DFT results

compound  case  method  remark  energy relative to Si on the surface [eV]
silicon interstitial in the subsurface region of Al3Ti(110) (Al-terminated)  1.4 Si atoms/nm², most stable site 2.15 to 5 Å deep  r2SCAN+rVV10 on rescaled rev-vdW-DF2 geometries  the same calculation in rev-vdW-DF2 missed its lab check on pure metals; metastable, as a structure with a displaced host atom lies over 1 eV lower; reference state: metastable, as a structure with a displaced host atom lies lower  1.41